According to B3LYP, PdZn₈In₇P₈S₈ (R3m) has a formation energy from the elements of -0.6 eV atom⁻¹. At the r²SCAN level, a (0001) slab of Ba₂MgCu₂ (R3̄m) (remark: on (0001), nearest to Ba) shows an energy barrier for CO₂ dissociation from the molecularly adsorbed state (r²SCAN) of 0.81 eV and a r2SCAN transition-state energy for CO₂ dissociation of -1.74 eV. At the r²SCAN level, a (331) slab of gupeiite (Fe₃Si) shows a specific surface energy of 2.3 J m⁻². At the r2SCAN+rVV10 level, a (001) slab of CsCl-type YZn shows a specific surface energy of 1.6 J m⁻². According to r²SCAN, CrCu63 (Fm-3m) has a magnetization M of 0.1 μB/atom. At the r²SCAN level, SrTiSi₂O₇ (Cmcm) shows a G of 50 GPa and a Young's modulus of 130 GPa. According to r2SCANh, Zn₁₅PbSi₁₆As₁₆P₁₆ (C2) has a formation energy from the elements of -0.3 eV atom⁻¹. According to the study of a defect (r2SCAN, against HSE06's band edges), the point defect Mnᵢ in chalcopyrite ZnGeSb₂ has a mid-gap defect formation energy in the most favourable chemical-potential limit of 1.62 eV and a formation energy of the interstitial with the Fermi level at midgap, referenced to the pure element of 1.28 eV. According to GGA-PBEsol, Hf₅Zr₂N₂ (C2/m) has a G of 62 GPa and a Young's modulus of 163 GPa. According to r2SCAN+rVV10, CuAu-ordered Ga₀.₅Al₀.₅As has a mass per unit volume of 4.53 g/cm3, a decomposition energy (negative if stable) of 4 meV/atom and an E_coh per atom of 3.74 eV atom⁻¹. At the GGA-PBEsol level, orthorhombic Cr₇C₃ shows a calculated E_gap of 0.0 eV. As measured, Cr7C3 (phase not stated) has a band gap of 0 eV (metallic, no gap). According to r2SCAN+rVV10, Ag2SiTe3 (Cc) has a mass per unit volume of 6.16 g/cm3 and an E_coh per atom of 3.19 eV atom⁻¹. At the HSE level, scheelite-type BaWO₄ shows a calculated E_g (direct) of 6.38 eV. At the r²SCAN level, Ta₁₆W₁₁Os₅ (Im3̄m) shows a mass per unit volume of 18.47 g/cm3, a decomposition energy (negative if stable) of 3 meV/atom, an E_coh per atom of 8.26 eV atom⁻¹ and a total DOS at the Fermi energy of 0.38 per eV per atom. At the r2SCAN+rVV10 level, SnBr₄ (P2₁/c) shows a calculated E_g (direct) of 2.90 eV. According to r²SCAN, ScPtCu₂ (Pmmn) has a mean surface energy of the equilibrium morphology of 1.56 J m⁻², a Wulff area fraction of the main facet family of 23 %, a particle flatness (Wulff model) of 1.05, an elongation of the equilibrium morphology of 1.03, a Wulff shape sphericity Ψ of 0.95 and an energy of formation for a particle 5 nanometres in size of -0.433 eV atom⁻¹. According to r²SCAN, Sc5AsSe4 (Immm) (remark: 100% if the elements aren't told apart) has a Wulff area fraction of the main facet family of 67 %. At the GGA-PBEsol level, SrAg2 (Imma) shows a magnetization M of 0.0 μB/atom. At the r²SCAN level, NdMn4Al8 (I4/mmm) shows a transport spin polarization (negative if minority spins dominate) of 0.00 %, a minimum plasma frequency over all directions of 2.31 eV, a max. eigenvalue of the ω_p tensor of 2.84 eV, a ρλ of 28.7 10⁻¹⁶ Ω m², a minimum ρλ over the transport axes of 22.1 10⁻¹⁶ Ω m² and a ρ_0λ along the worst transport axis of 33.6 10⁻¹⁶ Ω m². At the the study of a defect (r2SCAN, against HSE06's band edges, with one trapped carrier's self-interaction removed) level, the point defect Tl_{Si} in cubic perovskite SrSiO₃ shows a mid-gap defect formation energy in the most favourable chemical-potential limit of 1.65 eV. According to r2SCAN+rVV10, Ca₆Sn₂O (Fm3̄m) (remark: with most of the surface rearranged) has an elongation of the equilibrium morphology of 1, a particle flatness (Wulff model) of 1, a Wulff area fraction of the main facet family of 86 %, a mean surface energy of the equilibrium morphology of 0.845 J m⁻², an energy of formation for a particle 5 nanometres in size of -1.081 eV atom⁻¹ and a Wulff shape sphericity Ψ of 0.93. According to r²SCAN, La₃Au₃Bi₄ (I4̄3d) has an incompressibility of 70 GPa. According to r2SCAN, against HSE06's band edges, the point defect C_{O} in baddeleyite-type HfO₂ has a photon energy ħω_max at the maximum of the defect emission band of 1.78 eV and a classical energy barrier to non-radiative capture at the defect of 0.75 eV. At the r²SCAN level, InSn2I5 (I4/mcm) shows a magnetization M of 0.0 μB/atom. According to r2SCAN+rVV10, a neutral Ga vacancy in GaGeSb (P-3m1) has a net magnetic moment of the vacancy supercell relative to the pristine supercell of 0.00 μB. At the r2SCAN+rVV10 level, monoclinic NbTe₂ (C2/m) shows a magnetization M of 0.0 μB/atom. At the r²SCAN level, Cs₃Sr₂F₇ (I4/mmm) shows a magnetization M of 0.0 μB/atom. According to HSE, CuI3 (P2/c) has a calculated E_gap of 1.0 eV. At the the study of adsorption in HSE06 (starting from r2SCAN's structures) level, a (010) slab of Cu₄GeS₄ (P2₁/c) shows a HSE06-calculated hydrogen adsorption energy ΔE_H of 0.72 eV. According to r²SCAN, MnFeCo₂ (Fm3̄m) has a largest local moment of 3.15 μB, a volume magnetization μ_0M of 2.31 T, a Fermi-level spin polarization magnitude of 21 % and an energetic preference for ferromagnetism over the lowest-lying alternative ordering of 244 meV per magnetic atom. According to r2SCAN+rVV10, Pr₃Re₂O₁₀ (C2/m) has a mass per unit volume of 8.19 g/cm3 and a decomposition energy (negative if stable) of -22 meV/atom. According to RPBE, the (100) surface of LaNi2In (Pmma) has an energy of adsorption of CO (GGA-RPBE) of -1.93 eV.